At the r²SCAN-D4//ωB97X-D3(BJ) level, the gas-phase reaction Ru(tmm)(CO)2 + C6H5OH → RuH(OC6H5)(tmm)(CO)2 (second reactant: a molecular model of a phenolic hydroxyl; surface modeled: an oxidised carbon mask, or a resist; tmm: trimethylenemethane) (remark: not checked against measurements; a species has a lower, rearranged form; a species is a high-lying triplet, not what would really form) shows an enthalpy change from reactants to products at 298 K of 88.7 kJ mol⁻¹.